Crystal	System	Functional	Remark	ΔEB(Zn 2p3/2) relative to the substrate line [eV]	Zn 2p3/2 XPS shift due to initial-state effects, measured from the substrate's own peak [eV]
hydroxylated (0001) slab of wurtzite ZnO (bridging OH: 5.6 nm⁻²)	surface Zn atom (bonded to 4 O, and to O of the adsorbate; 1.1 Å below the adsorbate-free surface's top heavy atom) beside adsorbed atomic O, at a coverage of 0.92/nm²	r2SCAN ΔSCF on r2SCAN+rVV10 geometries	the slab has an unscreened polarization field; the slab's own field lowers the top's lines by roughly 0.2 eV against the substrate's; a bond of the surface opens	0.27	-0.10